First-principles data

formula & symmetry & case & theory & volume [Å³/atom] \\
\hline
ScBa2BiO6 & P4/mmm & biaxial ε_∥ = +1.5%, (001) plane & PET-OMat-S (machine-learned potential) & 16 \\